The (001) surface of KInS (Cmcm) (9.0 Å film) was studied in r²SCAN+rVV10, where its ionisation energy equals 3.95 eV.
The (110) surface of Ba2AuSb (Fm-3m) (14.3 Å film) was studied in hybrid DFT (HSE06), where its ionisation energy equals 3.27 eV.
Within vdW-DF-C09, monoclinic MgTl₂Cl₄ (110) (C2/m) (thickness t = 10.8 Å) is found to have an ionisation energy of 6.02 eV.
A two-dimensional crystal of rhombohedral In₂ZrI₆ (R3̄) (1 monolayer) was studied in DFT (LDA), where its ionisation energy equals 5.60 eV.
orthorhombic Li₂SrAsH (100) (Cmcm) (thickness t = 6.3 Å) was studied in hybrid DFT (HSE06), where its ionisation energy equals 4.24 eV.
Within SOGGA, the (100) face of orthorhombic bismuth oxysulfide (Bi₂O₂S) (Pnnm) (thickness t = 5.7 Å) is found to have an ionisation energy of 5.18 eV.
trigonal Mg₂PbS₃ (112̄0) (P3̄m1) (thickness t = 5.7 Å) was studied in hybrid DFT (HSE06), where its ionisation energy equals 4.82 eV.
monoclinic SrSbO₂Cl (010) (P2₁/m) (thickness t = 8.3 Å) was studied in hybrid DFT (HSE06), where its ionisation energy equals 6.09 eV.